- monoclinic GeSH2 [Cm], neutral V_H defect (site 1 of 2), 36-atom simulation cell: DFT-LDA net μ_spin per cell 1 μB, maximum local spin moment 0.589 μB
- Fr2MgH4 [I4/mmm], neutral H vacancy (6-fold site), 35-atom cell: TASK net μ_spin per cell 0.999 μB, maximum local spin moment 0.024 μB
- trigonal Ga3Al3P4As2 [P3m1], neutral V_Al defect (site 3 of 3), 48-atom simulation cell: DFT-LDA (remark: doubtful) net μ_spin per cell 1.021 μB
- triclinic MgZnSe2 [P1], Ga_Zn defect (site 2 of 3), 1-in-6 replacement: DFT (PBEsol) (remark: doubtful) net μ_spin per cell 0.333 μB, maximum local spin moment 0.079 μB
- InAl2P3 [P3m1], Zn substituting for Al (site 4 of 4), 1 in 16: WC (remark: doubtful: the moment doesn't fit the electron count, so bands are partly filled on this k-mesh) net μ_spin per cell 0.545 μB, maximum local spin moment 0.035 μB
- triclinic Cu2As2ClF9 [P1], distant dopant pair: rVV10 (remark: not the ground state) net μ_spin per cell 4 μB, maximum local spin moment 0.725 μB, E(pair) − E(isolated defects) -0.098 eV
- monoclinic B6P5As [Cm], neutral V_P defect (site 4 of 5), 24-atom simulation cell: HSE06 hybrid DFT net μ_spin per cell 1 μB, maximum local spin moment 0.333 μB
- SrMg5P4 [P-3m1], neutral P vacancy (4-fold site), 40-atom cell: DFT (PBEsol) (remark: doubtful: the k-mesh, or the interpolation on it, may be too coarse) net μ_spin per cell 0.000 μB, maximum local spin moment 0.000 μB
- triclinic U2SiGeO7N [P1], closely spaced impurity pair: r2SCAN meta-GGA net μ_spin per cell 5.999 μB, maximum local spin moment 1.745 μB
- Ruddlesden-Popper Sr2TiO4, Lu_Sr defect, 1-in-10 replacement: HSE06 hybrid DFT (remark: doubtful) net μ_spin per cell 0.500 μB, maximum local spin moment 0.104 μB
- tetragonal MgCd6ZnSe8 [I-4m2], As_Se defect (next to 3 Cd and 1 Mg), 1-in-16 replacement: DFT (PBEsol) (remark: doubtful) net μ_spin per cell 0.985 μB, maximum local spin moment 0.297 μB
- defect chalcopyrite ZnGa2Se4 [I-4], Bi_Zn defect, 1-in-5 replacement: r2SCAN+rVV10 net μ_spin per cell 1 μB, maximum local spin moment 0.282 μB